- KNO3 in R3m, +1% uniaxial strain along [1-100]: GGA-PBE static k value 5.0; vs measured: unstrained KNO3 (niter, Pnma): static permittivity 5
- trigonal Al₄ScBN₆ in P3m1: GGA-PBEsol a 3.094 Å, unit-cell parameter c 14.98 Å, crystal density 3.313 g/cm3, average distance from each atom to its closest neighbor 1.825 Å, minimum first-shell distance around B 1.477 Å, first-shell B bond distance (max.) 1.477 Å
- tetragonal AuLuSSe in I4₁md: GGA-PBE ΔH_f -1.01 eV atom⁻¹
- monoclinic SnCuIn₂ in P2₁/m: GGA-PBE volume per atom 23.6 Å^3/atom
- ZrTiSi4 in F222, +2% uniaxial strain along [001]: GGA-PBEsol first-shell Ti bond distance (max.) 2.880 Å, ⟨ε_⊥⟩ -0.291 %
- MnCl2 in C2/m, +1.2% biaxial strain in the (001) plane: LDA largest single-site spin moment (m_max) 4.268 μB, E_strained − E_unstrained 1.476 meV atom⁻¹, mean in-plane normal stress in the tension-positive convention 0.945 GPa
- RhNi2Ag in P3m1: PET-OMat-S (machine-learned potential) shear modulus (VRH average) 58.66 GPa, Young's modulus (Voigt–Reuss–Hill average) 157.2 GPa, stiffness matrix element C11 265.8 GPa, stiffness matrix element C12 134.9 GPa, stiffness matrix element C13 101.5 GPa, stiffness matrix element C33 266.6 GPa
- cubic Ga₄Fe in Im3̄m: GGA-PBEsol (remark: doubtful) ω_max(Γ) of the simulation cell 340.2 cm^-1, Voigt-Reuss-Hill Poisson ratio ν_VRH 0.276, longitudinal sound velocity v_l (polycrystalline) 5.249 km s⁻¹, shear sound speed (polycrystalline) 2.919 km s⁻¹, Debye temperature derived from elastic moduli 379.4 K
- NbMo in Pm-3m: GGA-PBE shear sound speed (polycrystalline) 2.932 km s⁻¹, Debye temperature derived from elastic moduli 382.0 K; vs measured: Nb0.5Mo0.5 (alloy, bcc, Im-3m): Debye temperature 380 K (calorimetric)
- orthorhombic LaScO3 in Pnma, +3% uniaxial strain along [100]: MACE-MPA-0 (machine-learned potential) E_strained − E_unstrained 6.687 meV atom⁻¹, uniaxial stress (tension positive) 5.361 GPa
- monoclinic Sn₃CuAu₂ in C2/m, (001)-plane biaxial strain: +0.5%: GGA-PBE N(E) within ~0.4 eV of E_F 0.387 states/eV per atom, E_strained − E_unstrained 0.241 meV atom⁻¹, mean in-plane normal stress in the tension-positive convention 0.492 GPa
- rhombohedral AlInCo₄Fe₂ in R3̄m, +3.6% biaxial strain parallel to (0001), zero out-of-plane strain: r2SCAN+rVV10 (remark: doubtful) N(E) within ~0.2 eV of E_F 0.539 states/eV per atom, near-E_F spin polarization -34.75 %